Calculated properties

formula, symmetry, case, theory, remark, result
"HCl-treated amorphous HfO₂ (bare before treatment, 2.5 HCl/nm² adsorbed)", -, 1.20 nm² cell, r2SCAN+rVV10, "a rebuilt layer, which a real surface needn't reach; one patch of a glass that a learned potential made", "Q_Bader (mean) of added Cl bound to 2 Hf -0.70 e; d_Cl-Hf (avg.), added Cl bound to 2 Hf 2.682 Å"
the gas-phase reaction InH2(OiPr) → InH3 + Me2CO, -, -, transition-state theory on PBE0-D3(BJ), not checked against measurements, log10 of the HPL rate constant k∞ in s⁻¹ at 200 °C 2.4; log10 of the HPL rate constant k∞ in s⁻¹ at 300 °C 4.3; log10 of the HPL rate constant k∞ in s⁻¹ at 400 °C 5.6
monolayer MoS₂ with 11.5 S atoms per nm² each replaced by 2 O, -, "reaction S(surface) + O2(g) → 2 O(surface) + 1/2 S2(g), 1.40 nm² cell", RPBE//r2SCAN+rVV10, "not checked against measurements; a rebuilt layer, which a real surface needn't reach", "avg. reaction energy, zero to current coverage -1.85 eV"
BO(a) → B(a) + O(a) dissociation step on the Si-terminated NbSi₂(101̄2) facet, -, -, harmonic transition-state theory on rev-vdW-DF2, this method missed its lab check on barriers; the surface itself rearranges, "300 °C reverse rate constant per site at unit coverages, log10(k/s⁻¹) 1.2"
surface reaction I2(ads) → 2 I(ads) on Si-terminated PtSi(011) (lattice constants b < a < c), -, -, harmonic transition-state theory on rev-vdW-DF2, "this method missed its lab check on barriers; no saddle, as the path falls straight to the products; a reactant or product has no intact minimum", "300 °C reverse rate constant per site at unit coverages, log10(k/s⁻¹) 5.6"
an isolated pair of neutral In and Re atoms, -, "lowest electronic state found, relative to the separate atoms", scalar-relativistic PBE0, not checked against measurements, energy relative to the separated atoms at R = 0.9 Å 443.1 eV; energy relative to the separated atoms at R = 1 Å 278.1 eV
c-Si, -, "Mg on a lattice site, charge -2, no free-carrier scattering, 1e20 defects/cm³", r2SCAN + T-matrix and Boltzmann transport, this method missed its lab check on dopants that give free carriers, mean rate of pure mass-difference scattering of phonons by defects at 1 THz 0.00048 ns⁻¹; mean rate of pure mass-difference scattering of phonons by defects at 1.5 THz 0.0025 ns⁻¹; mean rate of pure mass-difference scattering of phonons by defects at 2 THz 0.0088 ns⁻¹; mean rate of pure mass-difference scattering of phonons by defects at 3 THz 0.067 ns⁻¹; mean rate of pure mass-difference scattering of phonons by defects at 4 THz 0.45 ns⁻¹; mean rate of pure mass-difference scattering of phonons by defects at 6 THz 1.1 ns⁻¹
elementary step CH_ads → C_ads + H_ads at the Si-terminated Mo₃Si(110) surface, -, -, rev-vdW-DF2, not checked against measurements, "reaction energy E_rxn, non-interacting separate adsorbates 1.02 eV"
pseudomorphic Pt film on the bare MgO(100) surface, -, -, r2SCAN+rVV10, -, "ε_∥ vs. own fcc (100) (+ tensile, − compressive) 6.9 %"
non-crystalline In–Ga–Zn oxide with [In]:[Ga]:[Zn] = 1:3:2, -, "O atom (neighbours Ga at 1.81 Å (which has 3 O), Ga at 1.90 Å (4 O), Zn at 2.09 Å (4 O); 2.7 Å from the defect) at an O vacancy (charge +2; the missing O was bonded to 2 Ga and 1 Zn; nearest metals Ga at 2.3 Å, Zn at 2.7 Å, Ga at 3.2 Å, Ga at 3.4 Å and Zn at 3.5 Å), 1 eV broadening, energy scale calibrated to ZnO's measured peak", r2SCAN with half a core hole, not checked against measurements; a learned potential made the glass, "O K-edge XANES peak height (absolute cross section, peak 1 of 2) 1.21 Mb; X-ray absorption cross-section σ at the 2nd of 2 O K-edge peaks 0.44 Mb"
polar orthorhombic Hf₀.₅Zr₀.₅O₂ with Ce substituting for 6.25% of the cations, -, "clamped to the polar phase's (001) plane at 0% biaxial strain, in its own lowest orientation, one quasi-random Hf15Zr15Ce2O64 cell", r²SCAN, not checked against measurements, relative energy (polar Pca2_1 film = 0) 0.0 meV per formula unit
amorphous In-Ga-Zn oxide (In:Ga:Zn = 3:1:1), -, "In atom (bonded to 5 O; 3.10 Å from the defect) at interstitial H (charge -1; as H on metal; nearest metals In at 1.7 Å, In at 2.1 Å, In at 3.1 Å, In at 3.5 Å and Ga at 4.0 Å)", LAK on r2SCAN geometries, "such values missed their lab check, which had only other elements; a learned potential made the glass; usually not the lowest form at this charge; includes a lasting rearrangement of the glass", ¹¹⁵In nuclear quadrupole coupling constant (C_Q) 265 MHz
MoO3 adsorbed on Mo(111), -, -, detailed balance with unit sticking on optB88-vdW//rev-vdW-DF2, the same calculation in rev-vdW-DF2 missed its lab check on binding energies, "desorption rate constant at 200 °C, log10(k/s⁻¹) -63.8; desorption rate constant at 300 °C, log10(k/s⁻¹) -49.5; desorption rate constant at 400 °C, log10(k/s⁻¹) -39.5"
SiCl₃CH₃ adsorbate on the Co/Si-terminated CoSi(100) facet, -, -, detailed balance with unit sticking on optB88-vdW//rev-vdW-DF2, "the same calculation in rev-vdW-DF2 missed its lab check on binding energies; an adsorbed state has a lower form, perhaps behind a barrier", "desorption rate constant at 200 °C, log10(k/s⁻¹) 8.9; desorption rate constant at 300 °C, log10(k/s⁻¹) 10.2; desorption rate constant at 400 °C, log10(k/s⁻¹) 11.0"
zincblende GaAs, -, "vacancy–H defect pair (V(As)–Hᵢ), charge 0, atom: Ga with 3 As at 2.40 to 2.41 Å, 2.9 Å from the defect", HSE06 ΔSCF on r2SCAN geometries, "such values missed their lab check, which had only other elements; one k-point can split like atoms by about 0.3 eV", Ga 2p binding energy shift with respect to the pristine bulk 0.58 eV
single Cu adatom at a B-type step on Cu(111) with Si in every other edge site, -, -, transition-state theory on PBEsol with r2SCAN+rVV10's prefactor, the same calculation in r2SCAN+rVV10 missed its lab check on barriers; the added element's arrangement is assumed, single-path rate of terrace migration by hopping at 25 °C 3.6e+10 s⁻¹; single-path rate of terrace migration by hopping at 100 °C 8.2e+10 s⁻¹
HfCp(NMe2)3 adsorbed on α-cristobalite SiO2(101) with 4.9 Si-CH3 per nm², -, "coverage 0.61 per nm², intact", RPBE-D3//r2SCAN+rVV10, not checked against measurements, adsorption energy (negative if bound) -0.64 eV
"thermal ALD of RhAl on Al/Rh-terminated RhAl(110) from Rh(acac)3, then AlH3(N(CH3)3)", -, "doses: 10 Pa for 2 s then 100 Pa for 10 s, with 5 s purges, acac: acetylacetonate", a mean-field microkinetic model on RPBE//rev-vdW-DF2 (worse than guessing on published processes), "this model missed its lab check; the model has no sink for the precursor's carbon, so any that stays limits growth; the cycles deposit an excess of the co-reactant's metal; the co-reactant alone keeps depositing its own metal", net Al loading per cycle at T = 200 °C 19000 atoms/nm²; net Rh loading per cycle at T = 200 °C 0.00 atoms/nm²; net Al loading per cycle at T = 300 °C 1.4e+06 atoms/nm²; net Rh loading per cycle at T = 300 °C 0.00 atoms/nm²
glassy InGaZnO₄, -, "Zn atom (neighbours O at 1.92, 2.00 and 2.08 Å; H at 1.69 Å; nearest metal Ga at 2.99 Å; 1.69 Å from the defect) at an O vacancy holding two H (charge 0; as two H on metals; the missing O was bonded to 1 Ga and 2 Zn; nearest metals Zn at 1.5 Å, Zn at 2.7 Å, Zn at 2.8 Å, Zn at 3.5 Å and Ga at 3.5 Å)", HSE06 ΔSCF on r2SCAN geometries, not checked against measurements; a learned potential made the glass; the structure isn't a minimum in HSE06; includes a lasting rearrangement of the glass, Zn 2p core-level shift (CLS) from the mean Zn binding energy in the pristine film 0.13 eV
electron-impact dissociative attachment of ZrHCl₃ gas forming ZrCl₃ and H⁻, -, -, CCSD(T)//ωB97X-D3(BJ), not checked against measurements, minimum energy thermochemically required for the reaction at 0 K 2.21 eV
Ru(acac)2(CO)2 adsorbed on Ru(0001) precovered with 1.3 acac per nm², -, "1.59 nm² cell, acac: acetylacetonate", rev-vdW-DF2, -, nearest-neighbour distance from adsorbate Ru to surface Ru 2.95 Å; shortest C–Ru bond length between adsorbate and surface 2.04 Å; shortest O–Ru bond length between adsorbate and surface 2.10 Å; longest intra-adsorbate C-C bond length 1.51 Å; d_max(Ru-O) within the adsorbate 2.17 Å; d_max(C-O) within the adsorbate 1.42 Å
"MoCl₄ surface species on an MoSi₂(112) slab (tetragonal, Si-terminated)", -, -, optB88-vdW//rev-vdW-DF2, the same calculation in rev-vdW-DF2 missed its lab check on binding energies, "ΔG_ads (harmonic approximation, 200 °C, 10 Pa) -1.29 eV; ΔG_ads (harmonic approximation, 300 °C, 10 Pa) -1.02 eV; ΔG_ads (harmonic approximation, 400 °C, 10 Pa) -0.74 eV"
bond-breaking step that turns adsorbed IrH(PF₃)₄ into adsorbed Ir(PF₃)₄ plus hydrogen adatom on Al/Ir-terminated IrAl(110), -, -, r2SCAN+rVV10//rev-vdW-DF2, "the same calculation in rev-vdW-DF2 missed its lab check; no saddle, as the path falls straight to the products; further bonds break past the saddle", "forward barrier on the proposed reaction coordinate, measured from the adsorbed reactant 0.34 eV; maximum energy along the proposed reaction path, relative to the gas-phase reactant -0.37 eV"
"clean Si(001)-2×1, with its top layer of Ge", -, "reaction As (adatom) + Ge (top layer) → As (top layer) + Ge (adatom) (an adatom's exchange into the top layer), 2.36 nm² cell", r2SCAN+rVV10, not checked against measurements, "E_rxn -0.22 eV; reaction energy to the product, at the best site found -0.31 eV"
H interstitial in 3:2:1 (In:Ga:Zn) amorphous In-Ga-Zn oxide, -, "charge +1, as a hydroxyl whose O is bonded to Zn at 2.14 Å, In at 2.18 Å, In at 2.36 Å, In at 2.50 Å, with the next O 1.79 Å from H", r²SCAN, a learned potential made the glass; this method's wavenumbers just missed their lab check, harmonic O–H stretch wavenumber 3439 cm⁻¹; oxygen–hydrogen bond length 0.978 Å; net Bader charge of H 0.59 e
amorphous InZnO_x (In/Zn = 1/3), -, "Zn atom (bonded to 4 O at 1.93 to 2.12 Å), defect-free, quenched sample 2", LAK on r2SCAN geometries, such values missed their lab check; a learned potential made the glass, ⁶⁷Zn C_Q 26.1 MHz
MoP, P-6m2, "free-standing 1.75 nm thick (0001) film, 11 atomic layers, both faces P-terminated, 300 K, current along [11-20], by projection on atomic spheres", r²SCAN, -, fraction of the ballistic conductance carried by layer 1 from the top (P) 6.4 %; fraction of the ballistic conductance carried by layer 2 from the top (Mo) 18.6 %; fraction of the ballistic conductance carried by layer 3 from the top (P) 1.4 %; fraction of the ballistic conductance carried by layer 4 from the top (Mo) 13.9 %; fraction of the ballistic conductance carried by layer 5 from the top (P) 0.6 %; fraction of the ballistic conductance carried by layer 6 from the top (Mo) 18.3 %
one Y atom on free-standing monolayer h-BN with a divacancy, -, -, HSE06+rVV10 on r2SCAN+rVV10 geometries, not checked against measurements; leaving the opening costs more, energy barrier for passing through the monolayer from the landing site 2.10 eV
orthorhombic Ta₃N₅, -, interstitial Ni, HSE, a lower state may be missing; a further charge may be stable; this method missed its lab check, q_max (stable charge states) 2 e; lowest charge state that is stable 0.00 e
reaction Ir(cod)(Cp)* → Ir(cod)* + (Cp)* on Ir(111), -, "cod: 1,5-cyclooctadiene", harmonic transition-state theory on RPBE//rev-vdW-DF2, "the saddle is mainly another motion than the bond's breaking; the reactant is unbound in this method, so this means little", log10 of the forward rate coefficient in s⁻¹ at 200 °C 0.5; log10 of the forward rate coefficient in s⁻¹ at 300 °C 2.9; log10 of the forward rate coefficient in s⁻¹ at 400 °C 4.5
"dissociative attachment of a free electron to SiHCl (gas phase, products SiH⁻ and Cl)", -, -, ωB97M-V//ωB97X-D3(BJ), not checked against measurements, minimum energy thermochemically required for the reaction at 0 K 3.38 eV
clean Cu(111) vs. amorphous HfO₂ with 6.7 OH/nm², -, "initial uptake of trichloro(cyclopentadienyl)hafnium after the inhibitor (dimethylamino)trimethylsilane (100 Pa; a layer with a one-molecule gap in each cell wherever it stays), precursor at 10 Pa", transition-state theory on r2SCAN+rVV10 (no better than guessing on published processes), "this method missed its lab check on sticking probabilities; first steps on ideal surfaces, not a film's selectivity; one patch of a glass that a learned potential made; the limits are for a further step that takes 1 s or no time; this approach missed its lab check on selectivity; uptake on HfO2 is rough", "lower bound on log10(r_uptake on Cu(111) / r_uptake on HfO₂) at 150 °C 2.0; lower bound on log10(r_uptake on Cu(111) / r_uptake on HfO₂) at 250 °C -0.6; upper bound of log_10(r_Cu(111)/r_HfO₂), r = uptake rate, at 150 °C 4.9; upper bound of log_10(r_Cu(111)/r_HfO₂), r = uptake rate, at 250 °C 5.1"